Computed values

Cl interstitial in amorphous In-Ga-Zn-O (In:Ga:Zn = 5:1:6) by HSE06 (relaxed in HSE06) (remark: a learned potential made the glass; not checked against measurements; a lower hop is often missed; one hop doesn't show how mobile it is) -> standard deviation over sites of the lowest single-hop barrier (charge -1, Cl moves to another place) 0.52 eV
reaction 5 Mo(C6H6)2(g) + 3 SiH3CH3(g) → Mo5Si3(s) + 21/2 C6H6(g) + 15/2 H2(g) by ωB97M-V with measured sublimation enthalpies and rev-vdW-DF2's formation energy of the solid (remark: this method missed its lab check) -> reaction enthalpy at 298 K -11.97 eV
gaseous ScEt3, name: triethylscandium by binary-encounter-Bethe (BEB) theory on G0W0 levels//ωB97X-D3(BJ) (remark: not checked against measurements) -> total electron-impact ionization cross section at 10 eV 1.07 Å², total electron-impact ionization cross section at 12 eV 2.21 Å², total electron-impact ionization cross section at 15 eV 4.82 Å², total electron-impact ionization cross section at 20 eV 10.2 Å², total electron-impact ionization cross section at 30 eV 17.5 Å², total electron-impact ionization cross section at 50 eV 22.9 Å²
NbN in P-6m2, #187, vacancy-assisted rhenium migration, on Nb's site, paired with a vacancy of Nb by RPBE on r2SCAN geometries (remark: not checked against measurements; activation energies built on it missed their lab check) -> migration barrier (along [001]) 2.99 eV, upper bound on the migration barrier (in all three dimensions) 3.11 eV, top of the highest hop in which the guest moves (above the lowest guest-vacancy pair) 1.35 eV
SiH3SiHSiH3 on Ni/Si-terminated NiSi(111) with preadsorbed acac (1.9 nm⁻²), 1.54 nm² cell, acac: acetylacetonate by RPBE//rev-vdW-DF2 (remark: the same calculation in rev-vdW-DF2 missed its lab check on clean surfaces; the clean surface's cell may differ in width) -> change in adsorption energy from the clean surface (positive if weaker) 0.71 eV
the reaction Ru(dmbd)(CO)3* → Ru(dmbd)(CO)2* + CO* on Al-terminated RuAl(100) precovered with 14.9 Al per nm², 1.61 nm² cell, dmbd: 2,3-dimethylbutadiene by harmonic transition-state theory on rev-vdW-DF2 (remark: this method missed its lab check on clean surfaces' barriers; the saddle has no imaginary mode on a rigid slab; the surface itself rearranges; the layer is metastable; the saddle is mainly another motion than the bond's breaking; may be too fast, as any rise to the separated fragments isn't counted) -> log10 of the reaction probability per collision from the gas (300 °C) 0.0
Ta5N6 in P63/mcm, #193, calcium at the tantalum position (Ca_{Ta}), the lowest of the inequivalent sites by optB86b-vdW on r2SCAN geometries (remark: not checked against measurements) -> solution energy (against bulk Ca and bulk Ta) -0.68 eV
Br-substituted anatase TiO2(001), with 5.5 O/nm² of the initially bare surface replaced by 2 Br per O, 1.28 nm² cell by r2SCAN+rVV10 (remark: a rebuilt layer, which a real surface needn't reach; from a provisional projection; the starting surface has a lower form) -> mean ICOHP of the intact back bonds to O before the modification (lifted surface Ti bonded to 3 Br of the added atoms) -6.04 eV, mean ICOHP of the intact back bonds to O after the modification (lifted surface Ti bonded to 3 Br of the added atoms) -6.27 eV